CaCu2SiO4 (I-42m) | GW (G0W0@HSE06) (remark: doubtful: differences from other cells or methods may come from unequal k-meshes, smearings or other settings) | calculated band-gap energy 2.5 eV
RuGa2 (Fddd), +2% biaxial strain in the (100) plane | HSE06 | calculated band-gap energy 0.4 eV; vs measured: unstrained RuGa2 (Fddd): band gap 0.42 eV